Computed values

With r2SCAN, we obtain for an O atom (bonded to 2 Ga and 1 Zn; 2.91 Å from the defect) at an O vacancy (charge 0; the missing O was bonded to 2 In and 1 Ga; nearest metals Ga at 1.4 Å, In at 1.7 Å, In at 2.3 Å, Ga at 3.3 Å and Zn at 3.8 Å) in amorphous InGaZnO4 of low density (4.75 g/cm³) (remark: not checked against measurements; a learned potential made the glass; with the core hole its sign may differ) a ΔE_B(O 1s, initial state) with respect to the pristine-film O average of 0.00 eV and a ΔE_B(O 1s, initial state) with respect to the same site in the defect-free cell of 0.14 eV.